First-principles data

aqueous conversion of [Ca(H2PO4)(H2O)7]⁺ (square antiprismatic, singlet, ligand bound by 1 phosphoryl O, protonated at phosphoryl O ×2) to [Ca(H2PO4)(H2O)6]⁺ (capped trigonal prismatic, singlet, ligand bound by 1 phosphoryl O, protonated at phosphoryl O ×2), balanced by liquid water; ligand, in any protonation state: phosphate / ωB97M-V/SMD//B3LYP-D4 with 12 explicit outer waters and a learned potential's vibrations (remark: not checked against measurements; unsure by about 10 kJ/mol) / standard Gibbs energy change at 25 °C 9.0 kJ mol⁻¹
aqueous conversion of [Zn(C2H7O7P2)(H2O)4]⁺ (octahedral, singlet, ligand bound by 2 phosphoryl O, protonated at alcohol O and phosphoryl O ×3) to [Zn(C2H7O7P2)(H2O)4]⁺ (octahedral, singlet, ligand bound by 1 alcohol OH and 1 phosphoryl O, protonated at coordinated alcohol O and phosphoryl O ×3), ligand, in any protonation state: 1-hydroxyethane-1,1-diphosphonate / PBE0-D3(BJ)/SMD//B3LYP-D4 with no outer waters (remark: not checked against measurements) / standard Gibbs energy change at 25 °C -2.4 kJ mol⁻¹
aqueous conversion of [In(C6H5O7)(H2O)3] (octahedral, singlet, ligand bound by 1 alcohol O and 2 carboxyl O, protonated at carboxyl O) to [In(C6H6O7)(OH)(H2O)2] (octahedral, singlet, ligand bound by 1 alcohol OH and 2 carboxyl O, protonated at carboxyl O and coordinated alcohol O), balanced by liquid water; ligand, in any protonation state: citrate / LC-ωPBE-D3(BJ)/SMD//B3LYP-D4 with no outer waters (remark: not checked against measurements) / standard Gibbs energy change at 25 °C 19.2 kJ mol⁻¹
aqueous conversion of [Hf(H3SiO4)(OH)(H2O)5]²⁺ (distorted pentagonal bipyramidal, singlet, ligand bound by 1 O, protonated at O ×3) to [Hf(H3SiO4)(OH)(H2O)6]²⁺ (dodecahedral, singlet, ligand bound by 1 O, protonated at O ×3), balanced by liquid water; ligand, in any protonation state: silicate / ωB97M-V/SMD//B3LYP-D4 with no outer waters (remark: not checked against measurements) / standard Gibbs energy change at 25 °C 7.7 kJ mol⁻¹